Simulation summary

DFT (PBEsol) run on Ca2OTe in P4/nmm finished: directionally averaged long-wavelength refractive index = 2.415
DFT (PBEsol) run on MoP in I4_1md finished: frequency of the lowest Γ-point optical mode (negative values denote imaginary frequencies) = 151.9 1/cm, e-ph resistivity at room temperature (I ∥ ab) = 28.57 μΩ-cm, e-ph resistivity at room temperature (I ∥ c) = 22.68 μΩ-cm, λe-ph = 0.539, electronic mean free path at room temperature = 4.627 nm
DFT (PBEsol) run on K2BaMnBr6 in P-3m1 (remark: doubtful: the cell is unstable against strain in DFT) finished: single-crystal elastic constant C11 = 16.76 GPa, single-crystal elastic constant C12 = 5.06 GPa, single-crystal elastic constant C13 = 3.99 GPa, single-crystal elastic constant C33 = 29.77 GPa, single-crystal elastic constant C44 = -6.05 GPa
mBEEF run on RbNa2H3 in Immm finished: average volume per atom = 19.0 Å³ per atom